Computed values

Within r2SCAN, rhombohedral NiTi3S6 (nickel titanium sulfide) (R-3) is found to have a CIE 1976 lightness of 66, an a* (CIELAB colour) of 0.00, a b* of 3 and a CIELAB chroma C* of 3. cubic La-Pd-Pt compound LaPdPt4 (F-43m) was studied in r2SCAN, where its CIE 1976 lightness equals 83, its a* (CIELAB colour) equals -5, its b* equals 1 and its CIELAB chroma C* equals 5. Within r2SCAN, orthorhombic Sr-Cu-Al compound Sr2CuAl2 (Immm) is found to have a CIE 1976 lightness of 80, an a* (CIELAB colour) of -5, a b* of 4 and a CIELAB chroma C* of 6. orthorhombic TaNb6Sb (tantalum niobium antimonide) (Amm2) was studied in r2SCAN, where its CIE 1976 lightness equals 79, its a* (CIELAB colour) equals 3, its b* equals 4 and its CIELAB chroma C* equals 5. cubic Zr-Ta-Al compound ZrTaAl4 (F-43m) was studied in r2SCAN, where its CIE 1976 lightness equals 78, its a* (CIELAB colour) equals 2, its b* equals -2 and its CIELAB chroma C* equals 2. ZrNbMo2 (P4/mmm) was studied in r2SCAN, where its CIE 1976 lightness equals 78, its a* (CIELAB colour) equals 3, its b* equals 1 and its CIELAB chroma C* equals 3. Within r2SCAN, LaRh4Bi (F-43m) is found to have a CIE 1976 lightness of 84, an a* (CIELAB colour) of 0.00, a b* of 11 and a CIELAB chroma C* of 11. tetragonal La-Pd-Pt-In compound LaPdPtIn2 (P4/nmm) was studied in r2SCAN, where its CIE 1976 lightness equals 78, its a* (CIELAB colour) equals 0.00, its b* equals 14 and its CIELAB chroma C* equals 14. orthorhombic Pt-Cu-Au compound PtCu4Au (Pmmm) was studied in r2SCAN, where its CIE 1976 lightness equals 84, its a* (CIELAB colour) equals -1, its b* equals 6 and its CIELAB chroma C* equals 6. Within r2SCAN, YAu2Zn3 (P6/mmm) is found to have a CIE 1976 lightness of 75, an a* (CIELAB colour) of 6, a b* of 3 and a CIELAB chroma C* of 7. Within r2SCAN, tetragonal Ta2Ru5GaB2 (tantalum ruthenium gallium boride) (P4/mbm) is found to have a CIE 1976 lightness of 77, an a* (CIELAB colour) of -1, a b* of 1 and a CIELAB chroma C* of 1. Within r2SCAN, orthorhombic HfGaGe (hafnium gallium germanide) (Cmcm) is found to have a CIE 1976 lightness of 77, an a* (CIELAB colour) of -1, a b* of -4 and a CIELAB chroma C* of 4.